First-principles data

| Crystal | Symmetry | Theory | Calculated width of the largest electronic gap close to E_F [eV] | Calculated energy of the lowest unoccupied state relative to the highest occupied state [eV] |
|---|---|---|---|---|
| In2Ga2SSe3 | P3m1, no. 156 | DFT-LDA | 0.410 | 0.410 |